Computed values

Zr2VCo2Cu in P1 by PBEsol → near-Fermi-level density of states (DOS, window half-width ≈ 0.4 eV) 1.100 states/eV per atom, energy relative to the ordered C2/m structure -4.163 meV per atom